Relaxed structures from a DFT study of N on P's site at the In core of the 30° Shockley partial in InP (F-43m)

They can include metastable forms and reference structures, such as a clean host or a free molecule. Learned potentials proposed many of the starting structures, and made any amorphous part.

The defect in the dipole's cell (In288NP287, charge +2), relaxed in r2SCAN:
576
Lattice="22.3452 -20.4671 0.9988 21.172 20.4671 -0.9253 0 0 16.707" pbc="T T T"
P 13.005 9.789 -0.403
P 27.517 9.778 -0.255
In 15.433 10.63 -0.275
In 29.914 10.635 -0.343
P 15.464 13.199 -0.254
In 17.972 3.839 -0.151
P 17.896 6.391 -0.224
P 25.149 6.375 -0.188
In 20.314 7.228 -0.189
In 27.549 7.228 -0.248
P 20.286 9.784 -0.207
In 22.699 10.629 -0.203
P 22.7 13.185 -0.166
In 17.892 14.041 -0.175
In 25.107 14.034 -0.201
P 22.823 2.968 -0.099
In 25.223 3.823 -0.127
P 17.957 16.605 -0.083
P 25.129 16.589 -0.119
In 20.387 17.468 -0.061
In 15.861 0.443 0.038
In 22.954 0.417 0.041
P 13.523 -0.479 0.141
In 20.708 -2.981 0.177
In 28.012 -2.987 0.25
In 13.551 -3.034 0.293
P 30.526 -7.227 0.397
P 32.954 -3.739 0.371
In 11.178 -6.565 0.481
In 32.942 -6.337 0.492
P 11.228 -4.051 0.493
P 8.743 -7.292 0.618
In 6.348 -3.012 0.735
In 35.375 -2.943 0.811
P 6.388 -0.448 0.87
In 4.055 0.466 0.99
P 42.937 -0.438 1.102
P 35.632 -0.343 1.19
In 40.549 0.434 1.167
P 4.399 3.001 1.242
In 6.855 3.829 1.304
P 6.918 6.387 1.421
In 35.697 3.866 1.492
P 35.925 6.406 1.54
P 9.973 -0.638 1.63
In 33.559 1.015 1.595
In 9.358 7.2 1.619
P 11.892 2.921 1.718
N 33.568 3.158 1.652
In 31.155 7.295 1.709
P 31.139 9.831 1.735
In 11.794 10.663 1.667
In 14.303 3.825 1.847
P 14.245 6.383 1.766
P 28.77 6.398 1.834
P 16.653 9.79 1.824
In 26.311 10.63 1.84
In 28.804 3.847 1.89
P 21.527 6.378 1.908
In 16.669 7.229 1.854
In 23.934 7.226 1.898
P 23.905 9.781 1.884
In 19.075 10.631 1.88
P 19.093 13.191 1.914
P 26.307 13.183 1.874
In 21.509 14.042 1.932
P 19.19 2.978 1.959
P 26.429 2.969 1.972
In 21.601 3.825 1.976
P 21.565 16.601 2.022
In 23.978 17.466 1.996
P 24.197 -0.442 2.129
P 31.482 -0.321 2.107
In 12.244 0.409 2.144
In 19.352 0.429 2.14
In 26.591 0.42 2.105
In 21.928 -16.612 2.244
P 16.952 -0.425 2.188
P 19.509 -17.477 2.289
P 22.002 -14.056 2.331
In 24.422 -13.204 2.339
In 21.995 -6.395 2.342
P 21.936 -3.838 2.269
In 17.106 -2.977 2.301
In 24.348 -2.995 2.281
In 17.178 -13.218 2.383
P 17.188 -10.661 2.42
P 24.451 -10.642 2.372
In 19.6 -9.803 2.372
In 26.874 -9.794 2.42
P 19.582 -7.245 2.357
P 26.879 -7.225 2.391
In 14.756 -6.399 2.445
P 14.712 -3.845 2.408
P 29.29 -3.784 2.372
In 31.723 -2.916 2.429
In 29.302 -6.367 2.467
In 9.963 -3.103 2.475
P 31.726 -10.688 2.565
In 12.379 -9.808 2.562
P 12.36 -7.264 2.607
P 34.16 -7.22 2.604
In 7.536 -6.442 2.714
In 36.59 -6.389 2.813
P 7.561 -3.89 2.774
In 7.82 0.427 2.801
P 36.632 -3.807 2.89
In 39.089 -3.003 3.002
P 2.964 -0.441 3.097
P 39.28 -0.439 3.221
In 0.579 0.437 3.154
In 36.923 0.482 3.303
P 8.131 2.927 3.376
P 37.003 3.027 3.518
In 32.488 3.861 3.508
In 34.781 7.284 3.648
In 10.591 3.722 3.746
P 10.583 6.307 3.73
P 32.395 6.398 3.737
In 13.001 7.209 3.837
P 13.005 9.786 3.775
In 29.928 10.656 3.833
P 30.095 3.023 3.938
In 27.55 7.246 3.919
P 27.526 9.796 3.92
In 15.428 10.642 3.898
P 15.448 13.215 3.915
P 15.53 2.972 3.974
In 17.957 3.819 4.033
P 17.89 6.377 3.955
P 25.153 6.383 3.985
In 20.309 7.223 3.992
P 20.288 9.781 3.97
In 22.701 10.632 3.976
P 22.716 13.192 4.01
In 17.88 14.041 4
In 25.126 14.05 3.977
In 30.143 0.492 4.148
P 22.822 2.971 4.074
In 25.217 3.831 4.052
P 17.935 16.605 4.09
P 25.19 16.611 4.057
In 20.362 17.464 4.114
P 20.589 -0.437 4.214
P 27.795 -0.443 4.22
In 15.664 0.427 4.239
In 22.98 0.421 4.201
P 23.116 -17.474 4.328
In 25.543 -16.614 4.337
In 18.277 -16.604 4.356
P 25.622 -14.057 4.431
In 20.793 -13.203 4.421
P 23.214 -7.238 4.437
In 18.381 -6.393 4.448
P 18.322 -3.84 4.381
P 25.584 -3.838 4.386
In 20.724 -2.988 4.35
In 28.003 -2.996 4.434
P 13.224 -0.435 4.369
P 18.373 -14.054 4.464
In 28.049 -13.214 4.5
P 20.81 -10.645 4.458
P 28.086 -10.65 4.519
In 16.006 -9.797 4.519
In 23.228 -9.797 4.455
P 15.978 -7.249 4.515
In 25.634 -6.399 4.466
In 13.478 -2.985 4.475
P 13.603 -10.652 4.616
In 30.513 -9.808 4.633
P 30.526 -7.229 4.576
P 32.977 -3.754 4.576
In 11.116 -6.356 4.669
In 32.946 -6.352 4.671
P 11.059 -3.767 4.686
P 8.737 -7.262 4.796
In 6.435 -3.005 4.905
In 35.426 -3.01 5.007
P 6.731 -0.444 4.995
In 4.287 0.424 5.132
P 42.849 -0.44 5.273
In 40.464 0.439 5.34
P 35.708 -0.451 5.382
P 4.436 2.979 5.407
In 6.878 3.811 5.462
P 6.928 6.375 5.583
In 35.965 3.92 5.687
P 35.97 6.457 5.734
P 33.54 3.147 5.772
In 9.361 7.198 5.787
In 11.793 10.66 5.845
In 33.543 0.663 5.865
P 11.842 2.887 5.927
P 14.231 6.36 5.949
In 31.167 7.234 5.853
P 31.147 9.786 5.885
In 14.276 3.794 6.037
In 28.84 3.857 6.036
P 28.767 6.399 5.998
In 16.657 7.219 6.029
P 16.647 9.784 5.993
In 26.311 10.621 6.019
P 19.197 2.977 6.134
P 26.451 2.974 6.129
P 21.531 6.376 6.085
In 23.94 7.223 6.076
P 23.905 9.776 6.062
In 19.071 10.626 6.054
P 19.091 13.188 6.083
P 26.301 13.173 6.058
In 21.509 14.042 6.102
In 21.607 3.822 6.155
P 21.568 16.603 6.182
In 23.981 17.475 6.152
P 16.973 -0.436 6.285
P 24.168 -0.444 6.308
P 31.363 -0.446 6.271
In 19.367 0.426 6.276
In 26.552 0.423 6.285
P 19.463 -17.471 6.44
In 21.894 -16.614 6.411
P 21.986 -14.059 6.504
In 24.407 -13.204 6.515
P 24.439 -10.647 6.547
P 19.584 -7.234 6.541
In 21.997 -6.392 6.522
P 14.712 -3.858 6.533
P 21.933 -3.837 6.452
In 17.104 -2.987 6.456
In 24.344 -2.995 6.459
In 17.207 -13.177 6.573
P 17.203 -10.629 6.607
In 19.614 -9.788 6.554
In 26.862 -9.808 6.599
P 26.859 -7.245 6.568
In 14.76 -6.411 6.602
P 29.246 -3.834 6.554
In 31.674 -3 6.626
In 12.106 0.402 6.565
P 31.725 -10.691 6.738
In 12.376 -9.824 6.698
P 12.361 -7.279 6.694
In 29.282 -6.404 6.65
P 34.159 -7.228 6.787
In 7.531 -6.457 6.906
In 9.928 -3.103 6.916
In 36.591 -6.405 7.008
P 7.53 -3.911 6.997
P 36.638 -3.834 7.11
In 39.086 -3.007 7.19
P 2.986 -0.428 7.181
In 7.679 0.441 7.229
In 0.59 0.436 7.262
P 39.27 -0.446 7.422
In 36.899 0.46 7.557
P 8.085 2.961 7.58
P 9.932 -0.63 7.741
P 37.084 3.008 7.756
In 34.772 7.3 7.841
In 10.557 3.74 7.943
P 10.572 6.319 7.909
In 32.338 3.934 7.954
P 32.363 6.467 7.952
In 12.995 7.21 8.014
P 13.004 9.786 7.953
In 29.927 10.609 7.995
P 15.562 2.977 8.148
P 29.996 2.996 8.142
P 17.897 6.391 8.13
In 27.557 7.221 8.106
P 20.286 9.783 8.147
P 27.523 9.771 8.096
In 15.432 10.629 8.076
P 15.462 13.196 8.095
In 17.976 3.838 8.207
In 25.239 3.818 8.227
P 25.156 6.37 8.162
In 20.317 7.227 8.168
In 22.7 10.627 8.155
P 22.699 13.184 8.188
In 17.89 14.038 8.175
In 25.106 14.032 8.155
P 25.127 16.587 8.235
In 30.107 0.456 8.324
P 22.833 2.967 8.251
P 17.96 16.599 8.262
In 20.386 17.468 8.287
P 27.748 -0.455 8.377
P 20.548 -0.43 8.399
In 15.863 0.443 8.393
In 22.953 0.415 8.387
P 23.112 -17.475 8.483
In 25.545 -16.62 8.49
In 20.707 -2.982 8.527
P 13.525 -0.48 8.495
In 18.324 -16.609 8.569
P 18.387 -14.055 8.646
P 25.622 -14.063 8.595
In 20.799 -13.202 8.604
P 20.815 -10.647 8.637
In 23.23 -9.802 8.636
P 23.211 -7.245 8.615
In 18.368 -6.384 8.627
In 25.628 -6.406 8.645
P 18.3 -3.829 8.56
P 25.569 -3.849 8.564
In 13.551 -3.036 8.646
In 27.982 -3.001 8.615
In 28.053 -13.232 8.667
P 28.085 -10.665 8.693
In 15.99 -9.784 8.702
P 15.959 -7.231 8.698
P 13.579 -10.619 8.796
In 30.512 -9.82 8.81
P 30.523 -7.243 8.756
In 11.179 -6.569 8.835
P 11.229 -4.054 8.846
P 32.976 -3.767 8.758
In 32.944 -6.355 8.853
P 8.748 -7.312 8.964
In 6.347 -3.014 9.091
In 35.415 -2.936 9.196
P 6.387 -0.45 9.223
In 4.053 0.464 9.339
P 42.933 -0.438 9.435
In 40.541 0.428 9.495
P 35.585 -0.389 9.583
P 4.391 3 9.593
In 6.848 3.827 9.657
P 6.914 6.384 9.775
In 35.916 3.902 9.871
P 35.973 6.445 9.907
P 9.972 -0.64 9.985
P 33.511 3.136 10.044
In 9.354 7.196 9.973
In 11.791 10.658 10.024
P 11.892 2.919 10.073
P 14.244 6.382 10.121
In 31.153 7.279 10.066
P 31.142 9.82 10.083
In 14.303 3.824 10.201
P 28.772 6.383 10.191
In 16.668 7.229 10.207
P 16.651 9.79 10.177
P 23.912 9.775 10.238
In 19.073 10.631 10.233
In 26.32 10.621 10.196
P 26.31 13.176 10.227
P 19.203 2.979 10.315
P 26.441 2.964 10.329
In 21.62 3.821 10.336
In 28.831 3.831 10.272
P 21.536 6.376 10.263
In 23.947 7.219 10.255
P 19.09 13.191 10.267
In 21.506 14.043 10.285
In 23.975 17.467 10.349
P 31.265 -0.462 10.389
P 21.561 16.602 10.373
P 16.959 -0.423 10.542
P 24.173 -0.446 10.484
In 12.243 0.407 10.498
In 19.361 0.43 10.496
In 26.564 0.413 10.467
P 19.513 -17.483 10.636
In 21.927 -16.619 10.593
P 21.927 -3.838 10.622
In 24.337 -2.998 10.635
P 21.999 -14.063 10.683
In 17.205 -13.182 10.746
In 24.417 -13.215 10.692
P 24.44 -10.656 10.725
In 19.612 -9.789 10.727
P 26.851 -7.256 10.745
P 19.584 -7.235 10.711
In 21.995 -6.393 10.696
P 29.227 -3.852 10.728
In 17.108 -2.976 10.654
In 33.499 0.675 10.695
P 17.203 -10.633 10.776
In 26.862 -9.817 10.773
In 14.756 -6.398 10.8
In 29.271 -6.413 10.823
P 14.714 -3.843 10.761
In 9.962 -3.106 10.828
In 31.64 -2.972 10.773
P 31.723 -10.694 10.92
In 12.38 -9.813 10.919
P 12.361 -7.266 10.96
P 34.162 -7.229 10.966
In 7.543 -6.457 11.065
P 7.562 -3.902 11.126
In 36.595 -6.408 11.174
In 7.817 0.426 11.155
P 36.657 -3.843 11.258
In 39.105 -3.012 11.358
P 2.961 -0.44 11.445
In 0.574 0.436 11.497
P 39.355 -0.46 11.568
In 36.972 0.383 11.656
P 8.128 2.926 11.729
P 37.089 2.961 11.912
In 34.783 7.28 12.014
In 10.589 3.721 12.099
P 10.581 6.306 12.084
P 13.004 9.784 12.132
In 32.385 3.975 12.213
P 32.362 6.499 12.157
In 12.999 7.208 12.191
In 29.938 10.639 12.193
P 15.533 2.972 12.326
P 30.05 2.959 12.346
P 17.891 6.377 12.307
P 25.166 6.375 12.345
In 20.311 7.223 12.343
In 27.567 7.232 12.286
P 20.288 9.782 12.322
P 27.534 9.785 12.278
In 15.428 10.636 12.256
In 22.703 10.632 12.327
P 15.452 13.204 12.278
In 25.126 14.049 12.328
P 22.846 2.972 12.437
In 17.961 3.819 12.384
In 25.252 3.821 12.424
P 22.715 13.192 12.362
In 17.88 14.037 12.357
P 25.188 16.611 12.409
In 30.127 0.385 12.521
P 17.94 16.598 12.453
In 20.364 17.463 12.471
P 27.745 -0.459 12.583
P 20.596 -0.433 12.575
In 15.667 0.427 12.593
In 22.99 0.421 12.57
P 23.109 -17.475 12.686
In 18.312 -16.62 12.738
In 25.537 -16.617 12.691
P 25.561 -3.852 12.741
P 18.324 -3.835 12.737
In 20.726 -2.985 12.708
P 13.226 -0.434 12.723
P 18.388 -14.062 12.819
P 25.62 -14.06 12.786
In 20.798 -13.205 12.778
P 20.812 -10.647 12.813
In 23.227 -9.802 12.81
P 23.206 -7.245 12.792
In 18.383 -6.388 12.803
In 25.624 -6.409 12.821
In 13.478 -2.985 12.828
In 27.974 -3.005 12.787
In 28.048 -13.217 12.855
P 28.086 -10.653 12.874
In 16.007 -9.789 12.876
P 15.98 -7.241 12.87
P 30.53 -7.232 12.928
P 32.986 -3.737 12.909
P 13.608 -10.65 12.972
In 30.514 -9.809 12.988
In 11.116 -6.357 13.021
In 32.946 -6.328 13.021
P 11.06 -3.768 13.039
P 8.741 -7.274 13.15
In 6.435 -3.008 13.255
P 6.726 -0.446 13.347
In 35.454 -2.983 13.354
In 4.28 0.424 13.485
In 33.605 0.666 13.51
P 42.877 -0.443 13.631
In 40.497 0.435 13.694
P 35.844 -0.477 13.792
P 4.434 2.979 13.762
In 6.877 3.812 13.816
P 6.928 6.376 13.939
In 35.955 3.904 14.017
P 35.982 6.449 14.087
In 9.361 7.201 14.142
In 11.792 10.668 14.198
P 11.841 2.887 14.279
P 33.579 3.097 14.309
P 14.231 6.36 14.302
In 31.161 7.261 14.274
P 31.144 9.808 14.277
In 14.276 3.794 14.388
In 28.883 3.834 14.439
P 21.532 6.377 14.437
P 28.775 6.385 14.374
In 16.658 7.217 14.382
In 23.941 7.223 14.426
P 16.648 9.781 14.35
P 23.906 9.777 14.413
In 19.072 10.626 14.408
In 26.312 10.621 14.369
P 19.093 13.188 14.441
P 26.301 13.174 14.409
P 19.199 2.978 14.487
P 26.479 2.974 14.524
In 21.609 3.823 14.506
In 21.51 14.043 14.456
P 21.569 16.603 14.54
In 23.982 17.476 14.507
P 16.975 -0.434 14.64
P 31.496 -0.375 14.6
In 19.369 0.428 14.633
P 24.185 -0.439 14.683
In 26.576 0.421 14.665
P 19.477 -17.476 14.832
In 21.9 -16.615 14.782
P 21.936 -3.834 14.81
In 17.105 -2.985 14.811
In 24.347 -2.993 14.818
P 21.992 -14.059 14.862
In 17.211 -13.178 14.916
In 24.41 -13.202 14.871
P 24.442 -10.644 14.902
In 19.617 -9.786 14.907
P 19.587 -7.231 14.897
P 26.864 -7.24 14.92
In 21.999 -6.39 14.878
P 14.713 -3.855 14.888
P 29.257 -3.823 14.892
In 31.667 -2.913 14.922
In 12.105 0.403 14.918
P 17.208 -10.628 14.959
In 12.377 -9.816 15.048
In 26.865 -9.803 14.952
P 12.362 -7.272 15.049
In 14.761 -6.408 14.957
In 29.286 -6.39 14.993
P 31.726 -10.688 15.095
P 34.158 -7.217 15.138
In 7.531 -6.458 15.255
P 7.53 -3.911 15.347
In 9.928 -3.102 15.268
In 36.592 -6.404 15.367
P 36.644 -3.835 15.467
In 39.09 -3.001 15.547
P 2.989 -0.428 15.541
In 0.593 0.437 15.628
In 7.677 0.442 15.58
P 39.335 -0.448 15.794
In 36.982 0.482 15.858
P 8.086 2.962 15.932
P 9.931 -0.629 16.093
P 37.035 3.02 16.137
In 34.773 7.318 16.177
In 10.559 3.741 16.295
P 10.573 6.321 16.262
P 32.392 6.43 16.356
In 12.996 7.213 16.367
P 15.559 2.977 16.499
In 32.502 3.889 16.508
In 30.213 0.468 16.644
P 30.104 3.014 16.562
P 23.122 -17.475 16.849
In 25.552 -16.616 16.849
P 20.55 -0.429 16.757
P 27.838 -0.434 16.752
In 18.29 -16.606 16.944
P 18.302 -3.828 16.916
P 25.593 -3.833 16.919
P 18.385 -14.055 16.997
P 25.626 -14.059 16.951
In 20.799 -13.201 16.959
In 28.057 -13.225 17.022
P 28.089 -10.656 17.048
P 20.818 -10.645 16.991
In 23.233 -9.795 16.99
P 23.221 -7.237 16.969
In 18.369 -6.384 16.982
In 25.64 -6.393 16.998
P 13.58 -10.608 17.147
In 15.995 -9.783 17.052
P 15.961 -7.231 17.052
In 30.514 -9.808 17.164
